| Crystal | Symmetry | Case | Functional | Theoretical band gap [eV] | experiment |
|---|---|---|---|---|---|
| ZnMg5Se4Te2 | P3m1 | - | DFT (LDA) | 0.68 | - |
| Ba2RuFeSe6 | Fm-3m | - | hybrid DFT (HSE06) | 0.00 | - |
| PbNbS3 | Pm-3m | - | r²SCAN+SOC | 0.00 | PbNbS3 (tetragonal): band gap 0 eV (a metal, no gap) |
| C3HBrTe3 | P21/c | at 4 GPa | HSE06+D3 | 1.14 | - |
| CeSi2 | I41/amd | on the lattice of PuSi2 | hybrid DFT (HSE06) | 0.00 | unstrained CeSi2 (ThSi2 type, I41/amd): band gap 0 eV (a metal, no gap) |
| MgMnSe2 | P-4m2 | -1% biaxial strain in the (001) plane | GW (G₀W₀@r²SCAN) | 2.70 | - |
| HfZr2S3Se3 | R3 | - | r²SCAN+rVV10 | 0.93 | - |
| PtPdAuGa | P4mm | - | HSEsol | 0.00 | - |
| CaPb2Se3 | I4/mmm | on the lattice of CaPb2S3 | DFT (r2SCAN) | 1.01 | - |
| FePd3Pt5 | Imm2 | no spin | TASK | 0.00 | - |
| Pd4AuCuSn2 | Pmmm | -1.5% biaxial strain in the (001) plane | DFT (r2SCAN) | 0.00 | - |
| BaBi2O4 | Fd-3m | on the lattice of BaLu2O4 | TASK | 2.53 | - |